First-principles data

| formula | space group | method | remark | heat of formation [eV per atom] |
|---|---|---|---|---|
| V2Zn5In | C222 | PET-OMat-S (machine-learned potential) | - | 0.16 |
| cubic SrHfIrAl | F-43m, cubic | PET-MAD-S 1.6 (machine-learned potential) | - | -0.15 |
| tetragonal Ti2Ir | I4/mmm, tetragonal | DFT (r2SCAN) | - | -0.79 |
| Li2SiTe3 | Cc | r2SCAN+D3(BJ)-ATM | doubtful: it includes the strain energy of another functional's geometry | -0.63 |